At the vdW-DF-cx level, tetragonal TlIF4 [P4/m] shows a magnetic moment of 0.00 μB per atom. According to an independent-particle absorption spectrum (r2SCAN, shifted to HSE06's gap), tetragonal magnesium aluminum sulfide (MgAl2S4) [I-4] (gap: HSE06, wavelength: 589, thickness: 500) has a Abbe number of 26.0. At the r2SCAN level, CaLa2TiO6 [R-3] shows a volume of 13.6 Å³ per atom. According to HSE06+D3, tetragonal thallium copper aluminum telluride (TlCuAl2Te4) [I-4m2] has a formation energy of -0.42 eV per atom. At the r2SCAN level, H|Ge1Si1|F at −3% strain with 6×10¹² holes per cm² shows a Stark shift of the gap of 33 meV. According to r2SCAN+rVV10, the (001) surface of tetragonal BiOBr [P4/nmm] has a semilocal ionisation energy of 7.20 eV and a semilocal electron affinity of 4.71 eV. Measurements on BiOBr (P4/nmm) find an ionisation energy of 5.94 eV (as-prepared powder, UPS). At the HSE06 level, monoclinic gallium aluminum sulfide (GaAlS3) [Cc] shows a calculated band gap of 3.41 eV. At the RPBE level, the (111) facet of cubic magnesium platinum boride (Mg8Pt4B) [Fd-3m] shows an adsorption energy of H by RPBE of -0.24 eV, an adsorption energy of CO by RPBE of -0.72 eV and an adsorption energy of H less that of CO by RPBE of 0.48 eV. At the DFT code (PBEsol) level, Ru: the Ru(0001) surface with 2 O and 1 H added, structure b42e0d shows an energy from the start of -1.00 eV. According to VASP (PBEsol) with Borisov's relation, 200 nm grain size Al–0.1% Y with Σ5(310) CSL boundaries has an activation energy of the metal in the covered boundary of 1.30 eV, a solute left in the grains of 0.036 at%, a segregation energy of -1.34 eV and a log10 of the lifetime in hours of 3.61. According to r2SCAN+rVV10, the (001) facet of tetragonal In2Ba3O5I2 [I4/mmm] has a semilocal ionisation energy of 6.70 eV and a semilocal electron affinity of 4.75 eV. According to HSE06 (33% exact exchange in cubic BN) with charge corrections, BAs (dopant: Be, doping density: 10^18.05/cm³, growth: 900 °C at anion share 1) has an acceptor level of 0.0488 eV.